Calculated properties

According to GGA-PBEsol, the band of the C-H stretch of CH bonded to two C and Hf (8 modes per cell) at the reacting site after the step O-H* + Hf(MeCp)2Me(OMe) → O-Hf(MeCp)2Me* + MeOH on Q³ α-cristobalite SiO<sub>2</sub>(101) surface (4.9 SiOH nm⁻²) (cell area 1.6 nm²) (remark: not checked against measurements; the product may have lower forms) has a per-cell infrared absorption intensity for light polarized normal to the surface of 15 km/mol.

At the GGA-PBEsol level, the band of the O-H stretch of hydrogen-bonded OH bonded to Ga and Hf (one mode per cell) at the reacting site after the step O-HfCl3* + H2O → O-HfCl2(OH)* + HCl (earlier: HfCl4 binds at O-H and loses Cl as HCl) on amorphous InGaZnO<sub>4</sub> with 6.9 OH/nm² (cell area 1.2 nm²) (remark: not checked against measurements; one small patch, and a learned potential made the glass; other bonds also changed, which the equation doesn't show; the product may have lower forms) shows a per-cell infrared absorption intensity for light polarized normal to the surface of 7.8 km/mol.